Crystal & Space group & Functional & Surface energy [J/m2] \\
\hline
Gd$_{2}$Mn$_{2}$Ni$_{5}$Cu$_{3}$ (010) & Cmc2$_{1}$ & r2SCAN meta-GGA & 1.8 \\